Pt₂MoSe₄STe (space group P1) by r²SCAN (remark: doubtful: it includes the strain energy of another functional's geometry) => excess enthalpy over a mechanical mixture of Cm MoPt₂Se₅Te and Cm MoPt₂S₅Te -0.854 meV per atom